γ-calcium orthosilicate / r²SCAN+rVV10 (remark: doubtful: it includes the strain energy of another functional's geometry) / formation energy: -3.40 eV per atom [measured: formation enthalpy = -539 kcal/mol (γ, single crystal, 298 K)]
In2AsSb [P-4m2, no. 115] / PBE / formation energy: -0.16 eV per atom
tantalum tin selenide (TaSnSe4) [P-3m1, no. 164] / SevenNet-0 (machine-learned potential) (remark: doubtful: it includes the strain energy of another functional's geometry) / formation energy: -0.53 eV per atom
Mg2Zn3O5 [Imm2] / MACE-MPA-0 (machine-learned potential) / formation energy: -2.05 eV per atom
Sc3SbTe6 [R3m, no. 160] / vdW-DF-cx / formation energy: -0.96 eV per atom
FePtNi2 intermetallic [Pmmm, no. 47] / SevenNet-l3i5 (machine-learned potential) / formation energy: -0.10 eV per atom
HfZr2SnO8 [Pmm2] / PBE / formation energy: -2.91 eV per atom
In4P2AsSb [Cm, no. 8] / PET-OMat-S (machine-learned potential) / formation energy: -0.18 eV per atom
Na2MgCd intermetallic [P6_3/mmc, no. 194] / vdW-DF-cx / formation energy: 0.02 eV per atom
HfZrSn2O8 [Pm] / r2SCAN (remark: doubtful: it includes the strain energy of another functional's geometry) / formation energy: -2.63 eV per atom
PTaC2 [P3m1, no. 156] / SevenNet-0 (machine-learned potential) (remark: doubtful: it includes the strain energy of another functional's geometry) / formation energy: 0.34 eV per atom
niobium manganese silicide (NbMnSi2) [Pmn2_1, no. 31] / r2SCAN (remark: doubtful: it includes the strain energy of another functional's geometry) / formation energy: -0.36 eV per atom
In2GaN2Sb [P3m1, no. 156] / PBEsol / formation energy: -0.06 eV per atom
vanadium gallium oxide (V4GaO8) [F-43m, no. 216] / PBEsol / formation energy: -2.30 eV per atom
gallium aluminum antimonide (GaAlSb2) [Cm, no. 8] / LDA (remark: doubtful: it includes the strain energy of another functional's geometry) / formation energy: 0.04 eV per atom
lanthanum palladium iridium germanide (La2Pd3IrGe4) [P4mm, no. 99] / AM05 (remark: doubtful: it includes the strain energy of another functional's geometry) / formation energy: -0.84 eV per atom